DFT results

Within r2SCAN+rVV10, BaCa3I8 (barium calcium iodide) [R-3m, no. 166] is found to have a calculated least direct gap of 3.77 eV and a calculated band gap with spin-orbit coupling of 3.50 eV.
Within HSE06, germanium disulfide [P21/c, no. 14] is found to have a calculated layer band gap of 3.73 eV.
Lithium at the strontium position in Sr2CaBN3 [P4/mmm, no. 123] (under the most favorable growth conditions for the defect) was studied in r2SCAN with HSE06 band edges (remark: further charges may be stable), where its formation energy with Fermi level at valence band top (charge 0) equals 1.57 eV and its formation energy with Fermi level at valence band top (charge -1) equals 1.83 eV.
Within r2SCAN with HSE06 band edges, europium at the magnesium position in magnesium selenite [Pnma, no. 62] (remark: further charges may be stable) is found to have a transition level above valence band (+1/0) of 2.39 eV, a transition level below conduction band (+1/0) of 3.23 eV, a transition level above valence band (0/-2) of 4.11 eV and a transition level below conduction band (0/-2) of 1.50 eV.
Te vacancy in Cu2InGaTe2Se2 [C2] (in the growth that favours it most) was studied in r2SCAN+rVV10 with HSE06 band edges (remark: further charges may be stable), where its formation energy with Fermi level at valence band top (charge +2) equals 2.05 eV, its formation energy with Fermi level at valence band top (charge -1) equals 2.82 eV and its formation energy with Fermi level at valence band top (charge -2) equals 3.11 eV.
Within r2SCAN with HSE06 band edges, praseodymium at the cadmium position in cadmium germanium nitride [Pna21, no. 33] (in equilibrium with the host's decomposition products) is found to have a formation energy with Fermi level at valence band top (charge +1) of -1.37 eV and a formation energy with Fermi level at valence band top (charge 0) of 0.88 eV.
Within r2SCAN, chromium interstitial migration in 3C-silicon carbide (singly positive, unpaired electrons: 5) is found to have a migration barrier (in all three dimensions) of 3.04 eV.
UAsP(100) [P4/nmm, no. 129] (terminated by UAsP over UAsP) was studied in r2SCAN, where its moment within spheres of topmost atoms (U) equals 1.93 μB.
cubic titanium pyrophosphate(100) [Pa-3, no. 205] (terminated by O over P, from the bulk band edges) was studied in r2SCAN, where its ionization potential equals 10.05 eV.
The (10-11) face of Y-Rh-Ir compound Y4RhIr2 [R-3m, no. 166] (terminated by Y over Ir, Y and Rh) was studied in r2SCAN, where its surface energy equals 1.46 J/m2.
Within r2SCAN+rVV10, the random-alloy phase of Cu2Ge0.467Sn0.533Te3 [Imm2, no. 44] is found to have a volume of 27.3 Å³/atom.
Within r2SCAN, the (001) face of Sc3NiC4 (scandium nickel carbide) [Immm, no. 71] (terminated by Sc over 2 C) is found to have a tensile surface stress averaged over directions of 2.8 N/m.
The (110) face of ScZr3N (scandium zirconium nitride) [Pm-3m, no. 221] (terminated by half a layer of ScZrN over 2 Zr) was studied in r2SCAN, where its tensile surface stress averaged over directions equals 0.5 N/m.
Within HSE06, Nb on Zr's site in Ca3HfZr2N6 [C2/m] is found to have a transition level above valence band (+1/0) of 1.41 eV and a transition level below conduction band (+1/0) of 0.00 eV.
The (001) face of CaCu2O3 (calcium copper oxide) [Pmmn, no. 59] (terminated by Ca over O, from the bulk band edges) was studied in r2SCAN (remark: The ionisation energy lies outside the usual range, so it may be wrong), where its ionization potential equals 1.75 eV.
Ba8PdAu3 [R-3m] was studied in r2SCAN+rVV10, where its exfoliation energy equals 29.9 meV/Å², its exfoliation energy equals 190 meV/atom, its layer states at Fermi level equals 0.74 per eV per atom, its layer work function equals 2.59 eV and its layer thickness between outermost nuclei equals 3.40 Å.